Computed values

* interstitially incorporated O2 molecule in amorphous indium-zinc oxide (In:Zn molar ratio of 1:3), charge 0, as a triplet O2 molecule, with O bonded to no metal, and O bonded to Zn at 2.27 Å: DFT (r2SCAN) (remark: a learned potential made the glass) O–O bond distance 1.226 Å, highest harmonic LVM wavenumber of the defect in a rigid host 1402 cm⁻¹, ⟨q_Bader⟩ of those O atoms -0.13 e
* ZnGaInO4 (P2/m), Al–F complex (Al_Ga–F_i), Ga and Zn ordered in rows, charge +2, spin 3/2, about C1 symmetry, nucleus: Ga with 5 O at 1.89 to 2.10 Å, 4.38 Å from the atom with the most spin: DD-PBE0 on HSE06 geometries (remark: the isotropic part lacks core polarization) A_iso(⁶⁹Ga) -32.3 MHz, axial hyperfine coupling constant b of ⁶⁹Ga (with A∥ = a + 2b) -0.86 MHz
* slab model of the tetragonal HfO2 (100) surface (P42/nmc, free-standing, 8 cation layers), indexed on a 3.6 × 3.6 × 5.2 Å cell, at -3% biaxial strain, bare: r2SCAN+rVV10 (remark: not checked against measurements; the film left that phase as it relaxed, and what it became depends on the search) cation sublattice layer spacing L1–L2 (L1 at the surface, both faces averaged) 1.839 Å, cation sublattice layer spacing L2–L3 (L1 at the surface, both faces averaged) 2.007 Å, cation sublattice layer spacing L3–L4 (L1 at the surface, both faces averaged) 2.011 Å, cation sublattice layer spacing L4–L5 (L1 at the surface, both faces averaged) 1.969 Å
* 180° domain wall on the (11-20) plane in wurtzite ZnO, the armchair inversion boundary, at -4% biaxial strain across the polar axis: DFT (r2SCAN) (remark: not checked against measurements) domain wall formation energy per unit area 248.6 mJ/m², domain-wall sideways-motion barrier per unit area (entire wall advancing one step) 218.9 mJ/m², polarization change across the domain wall 205.4 μC/cm2
* amorphous Al2O3 surface with an OH density of 7.2 nm⁻², reaction O-H* + Mo(NtBu)2(NMe2)2 → O-Mo(NtBu)2(NMe2)* + HNMe2 (Mo(NtBu)2(NMe2)2 = bis(tert-butylimido)bis(dimethylamido)molybdenum) at a full inhibitor layer of butylphosphonic acid (bound by BuPO3H2 + OH* → PC4H10O3* + H2O; 5.4 per nm²), less one molecule per cell,, 1.11 nm² cell, gas at 10 Pa: transition-state theory on optB88-vdW//r2SCAN+rVV10 (remark: not checked against measurements; crowded by its periodic images; from a constrained structure, not a true saddle; one patch of a glass that a learned potential made; the reference layer relaxed to a lower form; the slab has a lower form; with estimated vibrations) log10 of the surface reaction rate constant relative to the adsorbed state, k in s⁻¹, T = 250 °C -76.3
* gas-phase reaction CH3CH2OH + Si(O)(OSiH3)3 → CH2CH2OH + Si(OH)(OSiH3)3, second reactant: a molecular model of a non-bridging oxygen, which is an Si-O radical; surface modeled: silica: PW6B95-D3(BJ)//ωB97X-D3(BJ) (remark: not checked against measurements) enthalpy of reaction at 298 K -77.9 kJ mol⁻¹
* silicon (100)-(2×1) surface in which every dimer carries one NH2 group and one hydrogen atom (NH2 always on the same side of the row), inhibitor layer of butanethiol (bound by BuSH + NH2* → C4H9S* + NH3), 1.18 nm² cell: ωB97M-V//r2SCAN+rVV10 (remark: r2SCAN+rVV10 missed its lab check on layers' densities and losses; this layer may not form) saturation packing density, limited by available sites or by a loss of over 0.5 eV in energy gain relative to the first molecule 3.4 molecules per nm²
* Cu-doped (10-12)[1-210] symmetric tilt GB in hcp Ru, one solute atom per 0.69 nm²: RPBE (remark: the same calculation in r2SCAN missed its lab check) impurity segregation energy from substitutional solution in bulk ruthenium, energetically most favourable site (negative if bound) -0.49 eV
* H loss from adsorbed Mo(NH2) to give Mo(NH)* and H* on β-Mo2N(001) with Mo/N termination: optB88-vdW//rev-vdW-DF2 (remark: this method puts whole depositions too far uphill; the program warned about an electronic state) reaction energy for separately adsorbed reactants and products 0.13 eV
* α-cristobalite SiO2(101) surface with a single-silanol density of 4.9 nm⁻², reaction O-H* + SiMe3(OEt) → O-SiMe2(OEt)* + CH4 (first ligand exchange), 1.63 nm² cell: r2SCAN+rVV10 ΔZPE‡ (transition state minus adsorbed state) -0.10 eV, zero-point correction to E_TS, with the separated reactants as the zero of energy -0.08 eV, zero-point correction to E_ads before reaction 0.02 eV, zero-point energy correction to the reaction energy from the separated reactants to the separated products -0.04 eV
* the reaction 2 Ir(EtCp)(cod)(g) + 9 Al(CH3)3(g) → Ir2Al9(s) + 57/2 C2H4(g) + 9/2 H2(g), cod: 1,5-cyclooctadiene: r2SCAN+rVV10//rev-vdW-DF2 (remark: this method missed its lab check, putting depositions too far uphill) reaction energy without zero-point or thermal corrections 14.54 eV, ΔG at 200 °C with each gas at 1 bar -0.56 eV, ΔG at 300 °C with each gas at 1 bar -3.40 eV, ΔG at 400 °C with each gas at 1 bar -6.20 eV
* H-terminated Si(001)-(2×1), reaction H* + H* → H2(g) (recombinative desorption) at facing atoms of two dimer rows (Si-H and Ge-H), 2.36 nm² cell: RPBE//r2SCAN+rVV10 (remark: not checked against measurements) reaction energy including product desorption 1.81 eV